## surface reaction NH3(ads) → NH2(ads) + H(ads) on Cp-covered Mo(110) (2.3 Cp nm⁻²), 1.75 nm² cell
harmonic transition-state theory on optB88-vdW//rev-vdW-DF2 results
remark: the same calculation in rev-vdW-DF2 missed its lab check on clean surfaces' barriers; any barrier to entering the layer is left out
base-10 logarithm of the reaction probability per incident gas molecule at 300 °C, if not blocked by the layer: -0.8

## reaction RuCp2* → Ru(cyclo[CCHCHCHCH])(Cp)* + H* on Ru(0001) precovered with 7.5 H per nm², 1.59 nm² cell
harmonic transition-state theory on RPBE//rev-vdW-DF2 results
remark: any barrier to entering the layer is left out; may be too fast, as any rise to the separated fragments isn't counted
base-10 logarithm of the reaction probability per incident gas molecule at 300 °C, if not blocked by the layer: -9.7